First-principles data

At the DFT (PBE) level, KAg3O2 in P-3m1 shows a hole mass (harmonic mean over directions) of 0.757 m_e. According to DFT (PBEsol), cubic perovskite PbSnO3 (remark: doubtful) has a hole mass (harmonic mean over directions) of 1.411 m_e. At the DFT (PBEsol) level, Ca2SrP2O8 in R-3m (+1.2% uniaxial deformation along [0001]) (remark: doubtful) shows a hole mass (harmonic mean over directions) of 1.885 m_e. At the DFT (PBE) level, TiSiO4 in F-43m (remark: doubtful) shows a hole mass (harmonic mean over directions) of 1.673 m_e. At the DFT (PBE) level, ordered Sn0.5Ge0.25Si0.25O2 in Imm2 shows a hole mass (harmonic mean over directions) of 1.449 m_e. At the revTPSS level, Pb2HfSnO6 in P4/mmm (at 20 GPa) shows a hole mass (harmonic mean over directions) of 0.432 m_e. At the DFT (PBE) level, Ge3Sc2Se3Te3 in C2/m (uniaxial ε_[001] = +1.6%, ε⊥ = 0) shows a hole mass (harmonic mean over directions) of 0.356 m_e, an energy relative to the unstrained cell of 1.766 meV/atom and a uniaxial stress, positive in tension of 1.327 GPa. According to DFT (PBEsol), LiScTe2 in R3m has a hole mass (harmonic mean over directions) of 1.076 m_e. According to DFT-LDA, ordered W0.75Mo0.25Se1.5Te0.5 in P3m1 ((0001) in-plane biaxial strain of +0.75%) has a hole mass (harmonic mean over directions) of 0.790 m_e. At the WC level, HfGeO4 in P-4m2 (remark: doubtful) shows a hole mass (harmonic mean over directions) of 1.654 m_e. According to WC, ordered MgS0.2Se0.8 in I-4m2 (remark: doubtful) has a hole mass (harmonic mean over directions) of 0.540 m_e. At the rev-vdW-DF2 level, InB5N6 in P-62m (at 4 GPa) (remark: doubtful) shows a hole mass (harmonic mean over directions) of 0.746 m_e. According to DFT (PBE), Cd4SiS6 in Cc (shear strain of +1.8% between the [010] and [100] directions) has a hole mass (harmonic mean over directions) of 1.045 m_e. At the DFT (PBE) level, LaSbAl2O6 in R32 shows a hole mass (harmonic mean over directions) of 1.061 m_e. According to DFT-LDA, Li2NbVF6 in R3 (shear strain of +1.12% between the [0001] and [11-20] directions) (remark: doubtful) has a hole mass (harmonic mean over directions) of 2.743 m_e, an energy relative to the unstrained cell of 0.183 meV/atom and a shear stress of 0.507 GPa. According to GFN1-xTB (tight binding), ordered Ge0.5Sn0.5Si2N4 in P1 (-2.4% uniaxial deformation along [100]) (remark: doubtful) has a hole mass (harmonic mean over directions) of 2.396 m_e.